Computed values

Zr diffusion by exchange with a vacancy in tungsten carbide [P-6m2] (substitutional on the W site, paired with V_W) was studied in RPBE on r2SCAN geometries (remark: not checked against measurements; activation energies built on it missed their lab check), where its Em in the (001) plane equals 3.79 eV, its upper bound on the migration barrier for three-dimensional diffusion equals 3.79 eV and its highest saddle-point energy for solute jumps, relative to the most stable solute–vacancy pair equals 1.92 eV.
A Pt(i) center in 4H-silicon carbide (4H polytype, charge 0, atom: C with 4 Si at 1.78 to 2.12 Å and 1 Pt at 2.02 Å, 2.0 Å from the defect) was studied in HSE06 ΔSCF on r2SCAN geometries (remark: such values missed their lab check), where its C 1s binding energy shift with respect to the corresponding site in the pristine bulk equals 0.43 eV and its ΔEB(C 1s) relative to the perfect-crystal C site average equals 0.40 eV.
An O atom (bonded to 3 In; 3.79 Å from the defect) at interstitial H (charge -1; as H on metal; nearest metals In at 1.8 Å, In at 2.0 Å, In at 2.9 Å, In at 3.1 Å and In at 3.1 Å) in amorphous-phase In2O3 was studied in HSE06 on r2SCAN geometries (remark: such values missed their lab check; a learned potential made the glass; usually not the lowest form at this charge; includes a lasting rearrangement of the glass), where its C_Q (e²qQ/h) of ¹⁷O equals -3.58 MHz.
a single Co adatom on monolayer WSe2 under 3% of biaxial tension was studied in HSE06//r2SCAN+rVV10 (remark: the same calculation in r2SCAN+rVV10 missed its lab check on barriers; the adatom is metastable, as it's lower once it enters or rearranges the surface; assumes that the spin changes freely along the path), where its minimum activation energy for surface diffusion by hopping equals 0.216 eV.
Within r2SCAN+rVV10, Sc/P co-doped orthorhombic Pbcn HfO2 with 6.25% Sc and 6.25% P on the cation sites (0 GPa, Hf28Sc2P2O64 quasirandom supercell, single configuration) (remark: not checked against measurements) is found to have a smallest pseudocubic lattice constant of 4.875 Å, a bpc (apc ≤ bpc ≤ cpc) of 5.125 Å and a largest of the three pseudocubic cell lengths of 5.603 Å.
Ga diffusion by exchange with a vacancy in molybdenum mononitride [Pnma] (on the Mo site, paired with a V_Mo, axes b < c < a, rich limits from the pure elements or spontaneous vacancy formation, competing phases ignored) was studied in PBEsol on r2SCAN geometries (remark: the same calculation in r2SCAN missed its lab check; the perfect host can distort, which makes this less sure; a structure wasn't relaxed in its final electronic state; diffusion in real samples may be far faster), where its Mo-rich activation energy for diffusion via equilibrium vacancies equals 3.96 eV and its N-rich activation energy for diffusion via equilibrium vacancies equals 2.89 eV.
Al3Pd2 [P-3m1] (D5₁₃ structure, (0001)[-12-10] shear, all other stress components relaxed) was studied in DFT-r2SCAN (remark: the indices depend on the axes' setting, which may be turned 180° about c from the usual one), where its Al–Al distance for the most elongated Al–Al neighbor pair under 0% shear strain equals 2.860 Å, its Al–Al distance for the most elongated Al–Al neighbor pair under 1.4% shear strain equals 2.883 Å, its Al–Al distance for the most elongated Al–Al neighbor pair under 3.5% shear strain equals 2.921 Å, its Al–Al distance for the most elongated Al–Al neighbor pair under 7% shear strain equals 2.991 Å, its Al–Al distance for the most elongated Al–Al neighbor pair under 10.5% shear strain equals 3.072 Å and its Al–Al distance for the most elongated Al–Al neighbor pair under 14% shear strain equals 3.182 Å.
Within harmonic transition-state theory on RPBE//rev-vdW-DF2, the reaction HCOOH* → HCO* + OH* on Ru(10-15) precovered with 1.2 chd per nm² (1.69 nm² cell, chd: 1,3-cyclohexadiene) (remark: any barrier to entering the layer is left out) is found to have a decadic logarithm of the reactive sticking coefficient at 300 °C in the absence of blocking by the layer of -4.4.
Within DFT-r2SCAN, a free-standing 0.67 nm thick (100) film of TaC [Fm-3m] (3 atomic layers) is found to have a separation of atomic planes 1 and 2 from the top after relaxation of 2.202 Å and a separation of atomic planes 2 and 3 from the top after relaxation of 2.202 Å.
a P42/nmc-phase Hf0.5Zr0.5O2(100) slab between two Ta-terminated TaN(111) contacts held at the same potential (8 cation planes thick, ordered alloy, clamped to the polar phase's lattice, pseudocubic indices, fourfold axis in the plane along the polar phase's long axis, rock-salt TaN strained to fit the film, abrupt single-domain model) was studied in TASK on r2SCAN+rVV10 geometries (remark: not checked against measurements; some inner layers became distorted; an electrode reconstructed; rough, as the potential in the film isn't linear), where its electric field across the film thickness (magnitude) equals 0.3 MV/cm.
Within DD-RSH-CAM, interstitial B in zinc-blende GaP [F-43m] (remark: a charge may not be stable; a lower state may be missing; a further charge may be stable; this method missed its lab check) is found to have a highest thermodynamically stable charge state of 3 e.
gaseous WCp (name: (cyclopentadienyl)tungsten) was studied in binary-encounter-Bethe (BEB) theory on G0W0 levels//ωB97X-D3(BJ) (remark: not checked against measurements; a ground state's spin is unsure; a structure keeps a stray imaginary mode), where its Maxwell-averaged electron ionisation rate coefficient ⟨σv⟩ at Te = 2 eV equals 3.1e-15 m³/s, its Maxwell-averaged electron ionisation rate coefficient ⟨σv⟩ at Te = 3 eV equals 1.3e-14 m³/s, its Maxwell-averaged electron ionisation rate coefficient ⟨σv⟩ at Te = 5 eV equals 5.3e-14 m³/s and its Maxwell-averaged electron ionisation rate coefficient ⟨σv⟩ at Te = 10 eV equals 1.9e-13 m³/s.
Within r2SCAN+rVV10, rs-ZnO with 4.17 cation% Li and 4.17 cation% Al (0 GPa, Zn44Li2Al2O48 quasirandom supercell, single configuration) (remark: this method missed its lab check) is found to have an energy referenced to the wurtzite polymorph of 131.0 meV per formula unit.
Within r2SCAN with HSE06 band edges, a Pd(Al) center in luzonite-type Ga0.75Al0.25As (ordered alloy, under the most favorable growth conditions for the defect, Δμ_Pd = -0.75 eV and Δμ_Al = -1.11 eV relative to the elemental phases) (remark: the defect may not keep this charge in a larger cell; not checked against measurements) is found to have a charge-state +3 formation energy (EF at the VB maximum) of 2.40 eV.
Within LAK on r2SCAN geometries, β-Ga2O3 (C2/m) with As on 8.33% of the Ga sites (3.2×10²¹ cm⁻³) (periodic array of neutral dopants, site beside 6 O, at the undoped r2SCAN lattice, site symmetry m, no spin-orbit coupling) (remark: not checked against measurements; the conduction band edge is ill-defined) is found to have a shift of the lowest split CBM level upon doping of -2.011 eV, a spectral weight of the lowest sublevel of the split CBM of 35 %, an energy of the second-lowest split conduction-band-edge level in the doped crystal relative to the undoped edge of 0.659 eV and a spectral weight of the second-lowest level of the split conduction band edge of 62 %.
the aqueous cleavage of the Si-Br bond of Si(SiH3)3-Br (a cluster model of silicon after a halogen's etch) by acid hydrolysis with H3O⁺ (no further explicit waters, etchant at 1 mol/L, direct path with no adduct) was studied in PBE0-D3(BJ)/SMD//B3LYP-D4 (remark: this method missed its lab check; with so few waters the separated reactants lie too high, so the etchant seems too reactive), where its Gibbs energy change ΔG for forming the prereaction complex from the separated reactants at 25 °C equals 25.1 kJ mol⁻¹, its activation free energy with respect to the isolated reactants at 25 °C (Si–Br scission with Si–O formation and H transfer) equals 195.8 kJ mol⁻¹ and its Gibbs free energy of the product complex relative to the separated reactants at 25 °C equals 79.1 kJ mol⁻¹.
the cleavage of the In–P bond by HF in water for the InCl2(H2O)-PH2 cluster model of InP (3 additional explicit waters, etchant concentration 1 mol/L, via initial coordination of the entering group to the metal) was studied in ωB97M-V/SMD//B3LYP-D4 (remark: this method missed its lab check; no saddle was found, so a constrained structure stands in for it; includes the metal's uptake of water; the metal may hold too few waters), where its ΔE‡_elec (separated reactants → TS2, In–F bond formation) equals -14.9 kJ mol⁻¹.
a SnSSe (Se-Sn-S from the bottom) on HfSe2 bilayer in AbC CbA stacking (site order bottom to top, uppercase = anion, coherently strained layers) was studied in optB86b-vdW (remark: not checked against measurements), where its potential step ΔV (upper minus lower vacuum) equals -284.8 mV.
Within ωB97X-D3(BJ), the gas-phase protolysis Mo(NH2)3Cl + NH3 → Mo(NH2)4 + HCl is found to have a Mo–Cl bond distance (reacting bond, first reactant) of 2.32 Å, a Mayer bond order in reactant 1 of the Mo–Cl bond involved in the reaction of 0.97, a Hirshfeld charge of Mo in the first reactant of 0.70 e, a length of the reacting H–N bond in the second reactant of 1.01 Å and a Mayer bond index for the H-N bond that reacts in the second reactant of 1.00.
a parallel bilayer of MgCl2 in AbC AbC stacking (sites lettered from the bottom, anions in capitals) was studied in rev-vdW-DF2 (remark: not checked against measurements), where its calculated band gap equals 5.75 eV.
the surface reaction Si2H6(a) → 2 SiH3(a) on Si-terminated TaSi2 (10-12) precovered with 9.2 Cl per square nanometre (lateral cell area: 1.53 nm²) was studied in harmonic transition-state theory on optB88-vdW//rev-vdW-DF2 (remark: the same calculation in rev-vdW-DF2 missed its lab check on clean surfaces' barriers; the surface itself rearranges; the layer rearranges into a lower form than its reference; it may split as it lands; the layer has a lower arrangement that the search missed; counts from the reactant's rearranged layer; the top may be too high, as its layer is in a higher form than the reactant's; may include a further rebuilding of the surface; the layer is metastable; only an estimate, as no saddle converged), where its log10 of the forward rate constant in s⁻¹ at 200 °C equals -21.8, its log10 of the forward rate constant in s⁻¹ at 300 °C equals -16.4 and its log10 of the forward rate constant in s⁻¹ at 400 °C equals -12.6.
Nb self-diffusion along the Σ5 (310)[001] symmetric tilt grain boundary in bcc Nb was studied in RPBE (remark: the same calculation in r2SCAN missed its lab check; may depend on the cell's width), where its Nb self-interstitial migration energy along [1-30] equals 1.08 eV.
palladium cluster containing 2 atoms, supported on aluminum(111) (lowest-energy structure found, unreacted with the surface) was studied in r2SCAN+rVV10 (remark: this method missed its lab check), where its per-atom dissociation energy of the supported cluster into isolated adatoms equals 0.09 eV, its reaction energy for cluster(N) → cluster(N−1) + isolated adatom, all adsorbed equals 0.18 eV and its Eb = (E_slab + n E_atom − E_cluster/slab)/n equals 4.68 eV.
Within optB88-vdW//rev-vdW-DF2, the reaction MoO2(acac)2* → MoO2(acac)* + acac* on Mo(110) precovered with 24.0 B per nm² (1.75 nm² cell, acac: acetylacetonate) (remark: the same calculation in rev-vdW-DF2 missed its lab check on clean surfaces' barriers; the search may have missed a lower arrangement of the layer; the saddle is mainly another motion than the bond's breaking) is found to have an apparent activation barrier, referenced to the gas-phase reactant of -1.95 eV.